| formula | symmetry | system | functional | remark | result |
|---|---|---|---|---|---|
| BaMnCu₂ | P4/mmm | - | GGA-PBEsol | - | volume 19.1 Å³ per atom |
| Y₂AlN₃ | C2/m | - | r²SCAN | doubtful | mean electron effective mass 0.30 electron masses |
| Fe₆CdGe₆ | Cmcm | - | GGA-PBE | - | lattice constant a 8.114 Å; lattice constant b 17.67 Å; lattice constant c 5.097 Å |
| lithia | Pn3̄m | - | GGA-PBEsol | doubtful: the cell is unstable against strain in DFT | elastic constant C11 47.61 GPa; elastic constant C12 56.29 GPa; elastic constant C44 31.86 GPa |
| Mn₃Al | Fm3̄m | - | TPSS | not the ground state | calculated band gap 0.00 eV |
| MnCd | Pm-3m | - | MACE-MPA-0 (machine-learned potential) | not the ground state | volume 17.6 Å³ per atom |
| GdMoO4F | P21/c | - | PBE+U | - | volume 14.9 Å³ per atom |
| ordered SnS₀.₅Se₁.₅ | P3̄m1 | +1% strain applied along the [11̄00] axis | PBE+D3(BJ) | - | volume 24.9 Å³ per atom |